Computed values

gas-phase protolysis Si(CH3)3(N(CH3)2) + CH3OH → Si(CH3)2(N(CH3)2)(OCH3) + CH4 by CCSD(T)//ωB97X-D3(BJ) => reaction enthalpy at 298 K -121.2 kJ/mol